CH2C(O)CHC(C)O adsorbed on Mo(111) by rev-vdW-DF2 (remark: this method missed its lab check) => formation energy referenced to gas-phase CH₄, H₂O and H₂ 3.02 eV
monoclinic ZnGaInO₄ [P2/m], V_O–Zn_Ga pair, Ga and Zn ordered in rows, charge -1, on the O site with 2 Ga at 1.88 to 2.15 Å and 2 Zn at 1.97 Å, atom: Zn with 4 O at 2.04 to 2.21 Å, part of the defect by PBEsol ΔSCF on r2SCAN geometries (remark: such values missed their lab check, which had only other elements) => binding-energy shift of the Zn 2p photoemission peak from its position in the defect-free material -0.41 eV
beta-Si3N4 [P63/m], B on Si's site next to P on Si's site, charge -1, spin 1/2, about C1 symmetry, nucleus: N with 1 P at 1.71 Å and 2 Si at 1.74 to 1.75 Å, 1.71 Å from the atom with the most spin by HSE06 (remark: this charge is never the stable one) => ¹⁴N isotropic hyperfine coupling constant 49.1 MHz, axial part b of the ¹⁴N hyperfine interaction (A∥ = a_iso + 2b) 2.09 MHz, quadrupolar coupling constant CQ for nitrogen-14 -2.86 MHz, EFG asymmetry (Vxx − Vyy)/Vzz 0.58, spin density integrated over the atom's Voronoi cell 0.071 electrons, PAW-sphere s spin population of the atom 0.015 electrons
Al3V [I4/mmm], jump of one host V atom into a neighboring V vacancy, 3.75 Å jump with fractional vector -1, 0, 0, D022 structure by PBEsol + a wind-force scattering model (remark: the same calculation in r2SCAN missed its lab check; the scattering model may not suit this case; may be far off, as the crystal has few carriers; rough, as the atom's moment jumps along the path; the functionals differ widely; not relaxed in its magnetic state; its sign is often wrong in transition metals) => electron-wind coefficient K = Z*_wind ρ for current along the jump (negative for a push along the electron flow) -413 micro-ohm cm
YAG (Al₅Y₃O₁₂) [Ia3̄d], La_Al center, on the 16a site with 6 O neighbours at a mean 1.92 Å by DD-RSH-CAM (remark: the carriers may be the host's own) => FWHM at 300 K of the luminescence from electron capture by a centre of charge +1 0.87 eV
first transition state in the aqueous cleavage of the Si-O bond of Si(NHSiH3)2(OH)-OSiH3 (a cluster model of silicon oxynitride) by acid hydrolysis with H3O⁺, 3 further explicit waters, etchant at 1 mol/L, associative path; at this point: Si-O forms by ωB97M-V/SMD//B3LYP-D4 => Si-O WBO (bond to leaving group) 0.65, intrinsic atomic orbital (IAO) charge on the Si center 1.83 e, IAO-derived partial atomic charge on the O being displaced -1.01 e, Si-O Wiberg bond order (forming bond) 0.21
monoclinic HfO₂, Hᵢ–Mg_Hf pair, charge -1, C1 symmetry, local vibrational mode: the 3rd highest of 3, a bend or wag of H across its bond to O by RPBE at r2SCAN's lattice (remark: its lab check passed, but had no case like this; may lie within the host's longitudinal optical band) => harmonic frequency 861 cm^-1
SiO₂ on the polar planes of GaN, interstitial H (charge -1; 2.0 Å into the GaN from the interface at the N face (000-1) of GaN; nearest its centre are H at 0.0 Å, Ga at 1.7 Å and Ga at 1.8 Å) in a stack by PBEsol on HSE06 geometries (remark: atoms' shifts narrowly missed their lab check; one small model of the interface) => defect-induced initial-state ΔEB(Ga 2p) for one atom at a distance of 1.7 Å from the defect center -0.77 eV, defect-induced initial-state ΔEB(Ga 2p) for one atom at a distance of 1.8 Å from the defect center -0.75 eV, defect-induced initial-state ΔEB(Ga 2p) for one atom at a distance of 1.9 Å from the defect center -0.67 eV, defect-induced initial-state N 1s binding-energy shift for one atom 2.3 Å from the defect center (lower-valued of 2 site types at that distance) -0.71 eV, initial-state ΔBE(N 1s) due to the defect (single atom, higher ΔBE of 2 site types 2.3 Å from defect center) -0.59 eV, initial-state ΔBE(N 1s) due to the defect (single atom, 3rd highest ΔBE of 3 site types 2.4 Å from defect center) -0.96 eV
anion dissociation (CrCl₂⁻ → CrCl + Cl⁻, gas phase) by ωB97M-V//ωB97X-D3(BJ) (remark: not checked against measurements) => fragmentation energy at 0 K 2.76 eV
freestanding GaN thin film with (0001) orientation and 10 cation layers derived from the wurtzite structure (P63mc), 2×2 cell, with 3 × (F⁻ added on the positive face and H⁺ added on the negative face) per 35 Å² cell by r2SCAN+rVV10 (remark: not checked against measurements) => effective coordination number CN_eff for cation plane 1, starting from the surface with positive polarization charge 4.2, effective coordination number CN_eff for cation plane 2, starting from the surface with positive polarization charge 4.0, effective coordination number CN_eff for cation plane 3, starting from the surface with positive polarization charge 4.0, effective coordination number CN_eff for cation plane 4, starting from the surface with positive polarization charge 4.0, effective coordination number CN_eff for cation plane 5, starting from the surface with positive polarization charge 4.0, effective coordination number CN_eff for cation plane 6, starting from the surface with positive polarization charge 4.0
otherwise H-covered 4H-SiC(000-1), reaction CH3Cl(g) → CH3* + Cl* (dissociative adsorption) at two neighbouring top atoms (bare C and bare C), 0.98 nm² cell by r2SCAN+rVV10 => Bader atomic charge Q(Cl) of the reacting atom in the transition-state structure -0.18 e
amorphous In-Zn oxide (In:Zn = 1:5), O atom (bonded to 4 Zn; 3.48 Å from the defect) at an O vacancy holding one H (charge +1; as H on metal; the missing O was bonded to 4 Zn; nearest metals Zn at 1.9 Å, Zn at 2.0 Å, Zn at 2.0 Å, Zn at 2.8 Å and Zn at 3.1 Å) by r2SCAN (remark: such values missed their lab check; a learned potential made the glass) => ¹⁷O QCC (C_Q) 1.31 MHz, electric-field-gradient (EFG) asymmetry η 0.39
isolated neutral Cd–Te atom pair, lowest electronic state found, spin-unrestricted by scalar-relativistic r2SCAN => 2M_S at R = 2.6 Å 0.00
alpha-Al2O3 [R-3c], interstitial Si, in the lowest form on its migration path by HSE06 (remark: depends on the cell's size; a rival form or path lies close; not checked against measurements) => trace of the relaxation volume tensor for q = +4, EF at the VBM 15.3 Å3, trace of the relaxation volume tensor for q = +4, EF at the CBM 48.2 Å3
OH/H-terminated Si(100)-(2×1), one OH and one H per dimer with the OH all on one side of the row, with 1.7 OH per nm² replaced by F, 1.18 nm² cell by r2SCAN+rVV10 => mean net atomic charge (Bader) of added F with 1 Si neighbours -0.88 e, average F–Si bond length of added F bonded to 1 Si 1.616 Å
gaseous GaCl3(py), py: pyridine by PBE0-D3(BJ) => Ga-Cl bond length (central atom to ligand) 2.150 Å, Ga-N bond length (central atom to ligand) 2.035 Å, IAO partial charge of the central Ga atom 0.77 e, net atomic charge of the central gallium atom by Bader partitioning 1.68 e